{"formula": "ditellurium pentoxide (Te2O5)", "sg": "P2_1", "xc": "r²SCAN", "computed direct band gap [eV]": 2.58}